Calculated properties

Calculations on the complex formed by zirconium on the aluminum site and carbon on the oxygen site in corundum (Al2O3) (0 charge state, S = 1/2, symmetry close to C1) with PBEsol on HSE06 geometries yield a total spin population on the Al atoms of 0.03 electrons, a total spin population on the C atoms of 0.69 electrons, a total spin population on the O atoms of 0.20 electrons and a total spin population on the Zr atoms of 0.08 electrons.